DFT results

At the r²SCAN+rVV10 level, BiRhSe (P213, cubic) shows a theoretical min. direct gap of 0.80 eV.
According to an optimally tuned hybrid (PBE-based, with a spin-orbit correction), Ag2InAlSe4 (I-4, tetragonal) has a theoretical lowest direct band gap minus fundamental band gap from the optimally tuned hybrid of 0.00 eV.
At the DFT (r2SCAN) level, Be2Si2As3P (C2, monoclinic) shows a heat of formation of -0.33 eV atom⁻¹.
According to DFT (r2SCAN), Ca2ZnGe2 (C2/m) has a formation energy E_f of the most favorable swap defect between two different elements of 0.65 eV.
At the DFT (r2SCAN) level, TmPd2In (Fm-3m) shows a bulk modulus of 122 GPa.
According to DFT (r2SCAN), AgNb3O8 (P21/c, monoclinic) has a G-modulus of 47 GPa and a tensile modulus of 124 GPa.
According to r²SCAN, for its lowest face, dipotassium sulfate (Pnma, orthorhombic) has a surface energy γ of 0.29 J/m² and a surface ionization energy of 5.37 eV.
At the r²SCAN+rVV10 level, Ta2V3Ru (P-3m1, trigonal) shows a bulk modulus of 222 GPa.
According to DFT (r2SCAN), Ta2Pd9Ag (P4/mmm, tetragonal) has a heat of formation of -0.39 eV atom⁻¹.
According to r²SCAN+rVV10, the (001) NiBi3 surface (Pnma, orthorhombic) (ISPIN = 1) has a WF of 3.87 eV.
According to r²SCAN+rVV10, the (321) A15 Ta3Au surface (Pm-3n, cubic) has a specific surface energy of 2.87 J/m².
At the DD-r²SCANH with spin-orbit coupling level, AgHg2BS4 (Pmn21, orthorhombic) shows a DD-r2SCANH minimum direct gap minus fundamental gap of 0.00 eV.
At the a search for surface states (r²SCAN) level, wolframite-type indium orthovanadate (P2/c, monoclinic) (remark: may differ on a face or cut of like energy) shows a theoretical extension of empty surface states into the gap from the conduction band edge of 0.22 eV, a theoretical extension of filled surface states into the gap from the valence band edge of 0.00 eV and a theoretical energy range of the band gap covered by surface states of 0.22 eV.
According to DFT (r2SCAN), the (121) HfVW surface (Imma, orthorhombic) has a WF of 3.88 eV.
According to DFT (r2SCAN), YTeF (Cmcm, orthorhombic) has a heat of formation of -2.90 eV atom⁻¹.
According to r²SCAN+rVV10, the (0001) Lu2CTe surface (P63/mmc, hexagonal) has a WF of 5.03 eV.
According to DFT (r2SCAN), PmNiSi3 (I4mm, tetragonal) has a heat of formation of -0.64 eV atom⁻¹.
According to RPBE, the (100) surface of BiPdS (P213) has a ΔE_O (RPBE) of 1.84 eV, a RPBE-calculated adsorption energy E_ads for CO of -0.35 eV and a RPBE-calculated ΔE_ads(O) − ΔE_ads(CO) of 2.18 eV.
According to r²SCANh, Zn12TiGe5O24 (P1) has a theoretical bandgap of 3.87 eV.
According to DFT (r2SCAN), Li2NiSn3O8 (R-3m, rhombohedral) (remark: the magnetic order is undecided) has a max. atomic moment of 1.65 μ_B and a saturation magnetisation μ_0M_s of 0.14 T.
At the r²SCAN+rVV10 level, the (11-20) HoCuTeS surface (P3m1, trigonal) (remark: 4f levels left out) shows an EA (semi-local DFT) of 3.22 eV and an ionization energy (IE) calculated with a semilocal XC functional of 4.31 eV.
At the r²SCAN+rVV10 level, Ba2MgAl7 (C222, orthorhombic) shows a net magnetic moment μ of 0.00 Bohr magnetons per atom.
According to DFT (r2SCAN), Sc3CoGe2 (Pnma, orthorhombic) (remark: the magnetic order is undecided) has a max. atomic moment of 0.99 μ_B, a saturation magnetisation μ_0M_s of 0.02 T, an absolute DOS spin polarization at EF of 17 % and a lowest energy among non-FM spin configurations, referenced to FM of 1 meV per magnetic atom.
According to DFT (r2SCAN), Ba8SrAg6 (R-3, rhombohedral) has a G-modulus of 7 GPa and a tensile modulus of 18 GPa.
At the DFT (r2SCAN) level, the (11-1) Ge2IrSi21O48 surface (C2, monoclinic) shows a specific surface energy of 1.45 J/m².
At the r²SCAN+rVV10 level, La2Ni2In (P4/mbm) shows a bulk modulus of 70 GPa.
According to DFT (r2SCAN), O(i) in WC-type niobium(III) nitride has an O–host binding energy for a single guest atom of -0.08 eV, a relaxation volume of one O interstitial of 10.3 Å³ and a change in the cell's net magnetic moment due to a single oxygen interstitial of 0.00 μ_B.
At the DFT (r2SCAN) level, VFe14Ga (Cmmm) shows a G-modulus of 78 GPa and a tensile modulus of 202 GPa.
According to r²SCAN+rVV10, half-Heusler MgPdSb has a G-modulus of 34 GPa and a tensile modulus of 92 GPa.
According to DFT (r2SCAN), Sr2Fe2Ge2N (C2/m) has a net magnetic moment μ of 0.00 Bohr magnetons per atom.
According to HSE06+TS (on r²SCAN+rVV10's structures), PbBi2Se4 (R-3m, rhombohedral) (scheme: MBD-FI, parts: layers) has an exfoliation energy from HSE06 with the Tkatchenko–Scheffler correction of 16.0 meV Å⁻².
At the DFT (r2SCAN) level, the (201) surface plane of GeVO(PO4) (P-1, triclinic) shows a specific surface energy of 0.58 J/m².